According to r2SCAN+rVV10, the body-centered cubic Nb (110)/tetragonal TiAl3 (112) interface has a work of separation of 3.78 J/m2, a closest atomic contact across the interface of 2.58 Å and a contact potential difference (CPD) of 0.513 eV.
At the r2SCAN+rVV10 level, the cubic AlP (100)/kesterite-type Cu2ZnSnS4 (001) interface, coincidence cell 2 shows a work of separation of 2.71 J/m2, a closest atomic contact across the interface of 2.25 Å and an interface dipole (ID) of 1.21 eV.
According to r2SCAN+rVV10, the cubic La2Hf2O7 (110)/cubic ErNiSb (110) interface has a work of separation of 0.943 J/m2, a closest atomic contact across the interface of 1.99 Å and an interface dipole (ID) of -1.76 eV.
At the r2SCAN+rVV10 level, the trigonal SrZn2P2 (10-11)/tetragonal AgAlS2 (110) interface shows a work of separation of 0.598 J/m2, a closest atomic contact across the interface of 2.33 Å and an interface dipole (ID) of -1.23 eV.